Simulation summary

PBEsol gives AgCoSn₄ (P4/mmm) a ρλ along the c-axis of 11.88 10⁻¹⁶ Ω m².

PBEsol predicts that MoV2C2 (R-3m) (on the lattice of TiV2C2) has a ρλ along the c-axis of 5.616 10⁻¹⁶ Ω m².